Simulation summary

According to derived from VASP (r2SCAN) and from the RPA on formation and cohesion (on r2SCAN's orbitals), La2Ni (space group C2/m, monoclinic) has an excess of the RPA's formation energy over the functional's of 0.054 eV per atom.
According to derived from our DFT code (r2SCAN) and from the RPA on formation and cohesion (on r2SCAN's orbitals), Ti2NbC (space group C2/m) has an excess of the RPA's formation energy over the functional's of 0.045 eV per atom.